Calculated properties

When a neutral vacant Mo site (next to 6 S) in Mo1 S3 Se1 V1 (P3m1) (36-atom cell, from the pure elements) is calculated with HSE06+D3(BJ) (remark: doubtful: it includes the strain energy of another functional's geometry), the E_f is 7.16 eV. When Zr2Ti2Si3GeTe4 (Fmm2) is calculated with DFT (PBEsol), the average volume per atom is 19.7 Å3/atom. We ran DFT (r2SCAN) on the (11-20) surface of Al5P2Sb3 (R3m) (6.2 Å film) and found that its EA is 4.92 eV. When the (110) surface of Co2Pt (I4/mmm) (3.7 Å film) is calculated with hybrid DFT (HSE06) (remark: doubtful: it includes the strain energy of another functional's geometry), the E_surf is 1.64 J/m^2. When a neutral vacant O site (1-fold site) in Ba1 O8 Sc1 V2 (P-3m1) (36-atom cell, from the pure elements) is calculated with r2SCAN+rVV10, the E_f is -1.35 eV. When Al1 Co2 Ni1 (100) (I-4m2) (3.6 Å film) is calculated with DFT (LDA), the density of electronic states g(E) within roughly 0.2 eV on either side of the Fermi level is 1.356 states/eV per atom, the near-EF spin polarization is -44.26 % and the maximum local spin moment is 1.389 μ_B. We ran DFT (r2SCAN) on a Cd-for-Al substitution in Al2 La1 Y1 (P4/mmm) (1 in 16) and found that its density of electronic states g(E) within roughly 0.4 eV on either side of the Fermi level is 0.481 states/eV per atom. When Hg1 Mg1 S1 Se1 Te6 Zn6 (Cm) is calculated with hybrid DFT (HSE06), the theoretical band gap Eg is 1.55 eV. We ran r2SCAN+rVV10 on a Ge-for-B substitution (next to 2 P and 2 Sb) in As1 B4 P2 Sb1 (Pmm2) (1 in 16) and found that its substitution energy is 2.53 eV. We ran PET-OMAD-S (machine-learned potential) on Pd2 Sc2 Sn1 (P4/mbm) and found that its ΔHf is -0.91 eV per atom. We ran WC on Hf1 Te4 Ti1 (110) (Imma) (11.0 Å film) and found that its work function is 5.02 eV. We ran hybrid DFT (HSE06) on the (010) surface of Sc7Co2Se2 (Imm2) (6.9 Å film) and found that its work function is 3.83 eV.